formula & space group & method & theoretical band gap [eV] & experimental value \\
\hline
LuOCl & P4/nmm & HSE06 & 6.48 & - \\
GeS & P1, triclinic & HSE06 & 1.50 & GeS (orthorhombic, Pnma): band gap = 1.8 eV \\